Computed values

Within optB86b-vdW, Lu3O3(OH)Se [R-3m, No. 166] is found to have a formation energy per atom of -2.96 eV/atom.

Si15C13O4 [I-4m2] was studied in r2SCAN+rVV10, where its formation energy per atom equals -0.75 eV/atom.